First-principles data

Au2Sb3Xe2F19 in P-1, (01-1) surface, outermost layer half a layer of F, subsurface F, half a layer of F and Sb, from the bulk band edges by hybrid DFT (HSE06) → ionisation energy 9.1 eV
MnFeGa in I4mm, (110) surface, ending in MnFeGa over MnFeGa by DFT (r2SCAN) → Mn surface-atom displacement along the outward normal, referenced to the slab center 0.09 Å, Fe surface-atom displacement along the outward normal, referenced to the slab center -0.22 Å, Ga surface-atom displacement along the outward normal, referenced to the slab center 0.30 Å